r²SCAN+rVV10 predicts that orthorhombic AgAuO2H2 (space group Pca21) has a magnetic moment per atom of 0.0 μB per atom.

r2SCAN gives tetragonal Mn2CrTi2C2 (space group I4/mmm) a ρ of 5.66 g cm⁻³, a decomposition energy ΔE_d (compound minus competing phases) of 24 meV atom⁻¹, a crystal binding energy relative to isolated atoms of 5.47 eV/atom and a Fermi-level density of states of 0.43 per eV per atom.

r2SCAN gives trigonal V2PdS6 (space group P-31m) (remark: the magnetic order is undecided) a max. atomic moment of 1.10 μB, a μ_0M of 0.13 T, an abs((N_↑ − N_↓)/(N_↑ + N_↓)) at E_F of 97 % and a min(E_non-FM) − E_FM of 4 meV per magnetic atom.

r2SCAN gives triclinic ScSi2O6 (space group P-1) a ρ of 3.00 g cm⁻³, a decomposition energy ΔE_d (compound minus competing phases) of 36 meV atom⁻¹ and a crystal binding energy relative to isolated atoms of 6.45 eV/atom.

HSE06 gives monoclinic MoAgCsS4 (space group P2) a computed electronic band gap of 1.1 eV.

r2SCAN predicts that orthorhombic Fe2Y3Si4 (space group Amm2) (remark: the magnetic order is undecided) has a magnetic moment per atom of 0.5 μB per atom.

r²SCAN+U predicts that monoclinic RuMnNdSrO6 (space group P21) has a shear modulus G of 64 GPa and an E of 170 GPa.

r2SCAN predicts that the (100) surface of Fe4Pt3Ga (space group I4/mmm) has a surface energy of 2.1 J m-2.

r²SCAN+U predicts that orthorhombic SnCoO4 (space group Pbcn) has a ρ of 6.50 g cm⁻³ and a decomposition energy ΔE_d (compound minus competing phases) of 105 meV atom⁻¹.

r2SCAN gives hexagonal MoMgBaO5 (space group P63/mmc) an atomic volume of 16 Å³ per atom.

r²SCAN+rVV10 predicts that hexagonal Y2LaP3 (space group P63/mmc) has an E_form of -1.8 eV/atom.

HSE06 with spin-orbit coupling predicts that monoclinic Sn2AgAs3 (space group Cc) has a computed electronic band gap of 0.0 eV.